WMo8 (I4/mmm); GGA-PBEsol; atomic volume: 15.4 Å³ per atom
trigonal Rb2LiCrBr6 (P-3m1); r2SCAN+rVV10; atomic volume: 28.9 Å³ per atom
monoclinic VTeI (P21/m); HSE06+D3; atomic volume: 29.1 Å³ per atom
BiSbV2O8 (I-4); r2SCAN+rVV10; atomic volume: 12.2 Å³ per atom
tetragonal CaCo2B2N (I4/mmm); PET-OMat-S (machine-learned potential); atomic volume: 10.5 Å³ per atom
orthorhombic ordered Sn0.5Si0.5N (Ima2); r²SCAN; atomic volume: 12.6 Å³ per atom
ZnCuSn2O6 (R3); SevenNet-l3i5 (machine-learned potential); atomic volume: 11.8 Å³ per atom
K2SrZn2SeS3 (Cm); SevenNet-0+D3(BJ) (machine-learned potential); atomic volume: 25.2 Å³ per atom
tetragonal Li4La3SbO8 (I4mm); r²SCAN; atomic volume: 14.1 Å³ per atom
MgZnPt6 (Fm-3m); GGA-PBEsol; atomic volume: 14.7 Å³ per atom
hexagonal Sr2LaAg6 (P6/mmm); GGA-PBEsol; atomic volume: 24.8 Å³ per atom
tetragonal Sr2ScO3Cl (P4/nmm); r²SCAN; atomic volume: 16.9 Å³ per atom
LaCo2 (P6/mmm); GGA-PBEsol; atomic volume: 18.3 Å³ per atom
tetragonal ZrPdHg2 (P4/mmm); r²SCAN; atomic volume: 19.9 Å³ per atom
ZrS3 (P21/m); PET-MAD-S 1.6+D3(BJ) (machine-learned potential); atomic volume: 20.8 Å³ per atom
cubic Hf2CuGa (Fm-3m); r2SCAN+D3(BJ)+SOC; atomic volume: 17.0 Å³ per atom